hexagonal Ga2TeSe in P-6m2, neutral vacant tellurium site, 32 atoms per supercell
functional: PBE+D3(BJ)
mean outward shift of the defect site's first shell of neighbours: -0.312 Å
largest shift of a host atom: 0.332 Å

orthorhombic TiRuIr2O8 in Pmmm, neutral ruthenium antisite on the iridium site (site 1 of 2), 24 atoms per supercell
functional: DFT (PBE)
mean outward shift of the defect site's first shell of neighbours: -0.008 Å
largest shift of a host atom: 0.009 Å

CoPtNi in I4mm, neutral Pt-on-Ni antisite, 27-atom cell
functional: DFT (PBEsol)
mean outward shift of the defect site's first shell of neighbours: 0.038 Å
largest shift of a host atom: 0.092 Å

NaCl-type RbH, neutral vacant rubidium site, 32 atoms per supercell
functional: r2SCAN meta-GGA
mean outward shift of the defect site's first shell of neighbours: 0.209 Å
largest shift of a host atom: 0.209 Å

rhombohedral In2Al2PAs3 in R3m, neutral indium antisite on the phosphorus site, 32 atoms per supercell
functional: DFT-LDA
mean outward shift of the defect site's first shell of neighbours: 0.156 Å
largest shift of a host atom: 0.287 Å

hexagonal ScAl2N3 in P63mc, neutral vacant nitrogen site (next to 4 Al), 48 atoms per supercell
functional: r2SCAN meta-GGA
mean outward shift of the defect site's first shell of neighbours: 0.007 Å
largest shift of a host atom: 0.064 Å

orthorhombic SnSiO4 in Cmmm, neutral vacant oxygen site (3-fold site), in-plane biaxial strain of +0.8%, (001)-oriented ({001} in the tetragonal setting), supercell size 24 atoms
functional: DFT (PBEsol)
mean outward shift of the defect site's first shell of neighbours: -0.104 Å
largest shift of a host atom: 0.228 Å

trigonal TiSnS2Te2 in P3m1, neutral vacant titanium site, 24 atoms per supercell
functional: r²SCAN+D3(BJ)
mean outward shift of the defect site's first shell of neighbours: 0.028 Å
largest shift of a host atom: 0.395 Å

monoclinic WGeSi in C2/m, neutral vacant tungsten site, 36 atoms per supercell
functional: r2SCAN meta-GGA
mean outward shift of the defect site's first shell of neighbours: -0.043 Å
largest shift of a host atom: 0.132 Å

tetragonal ZrN in I4/mmm, neutral vacant zirconium site, 32-atom supercell at +3% (001) epitaxial strain
functional: DFT (PBE)
mean outward shift of the defect site's first shell of neighbours: 0.089 Å
largest shift of a host atom: 0.116 Å

monoclinic HfZrSi2O8 in C2/m, neutral zirconium antisite on the silicon site, 36 atoms per supercell
functional: DFT (PBEsol)
mean outward shift of the defect site's first shell of neighbours: 0.254 Å
largest shift of a host atom: 0.466 Å

Ga2PAs in P2, neutral As-on-P antisite (site 2 of 2), 32-atom cell
functional: DFT (PBEsol)
mean outward shift of the defect site's first shell of neighbours: 0.068 Å
largest shift of a host atom: 0.068 Å

GaAlP2 in Pm, neutral Al-on-P antisite (site 4 of 6), 24-atom cell
functional: DFT (PBEsol)
mean outward shift of the defect site's first shell of neighbours: 0.144 Å
largest shift of a host atom: 0.169 Å

GaAs, neutral vacant arsenic site, 32 atoms per supercell
functional: DFT (PBEsol)
mean outward shift of the defect site's first shell of neighbours: -0.261 Å
largest shift of a host atom: 0.261 Å

rock-salt PbS, neutral lead antisite on the sulfur site, 32 atoms per supercell
functional: DFT (PBE)
mean outward shift of the defect site's first shell of neighbours: 0.127 Å
largest shift of a host atom: 0.127 Å

Nb3WC4 in Pm-3m, neutral C vacancy (next to 6 Nb), 32-atom cell
functional: DFT (PBEsol)
mean outward shift of the defect site's first shell of neighbours: 0.073 Å
largest shift of a host atom: 0.073 Å